DFT results

bare Cu(111), reaction Hf(OtBu)4 → C16H35HfO4* + H* (by C-H scission; Hf(OtBu)4 = tetrakis(tert-butoxo)hafnium), 1.48 nm² cell, gas at 10 Pa; transition-state theory on rev-vdW-DF2//r2SCAN+rVV10 (remark: this method missed its lab check on sticking probabilities; assumes that the H is carried off); log₁₀ of the net reaction rate per surface site (s⁻¹) at 150 °C, side reactions ignored: -9.0; log₁₀ of the net reaction rate per surface site (s⁻¹) at 250 °C, side reactions ignored: -8.3; log₁₀ of the net reaction rate per surface site (s⁻¹) at 350 °C, side reactions ignored: -7.8; log₁₀ of the net reaction rate per surface site (s⁻¹) at 450 °C, side reactions ignored: -7.5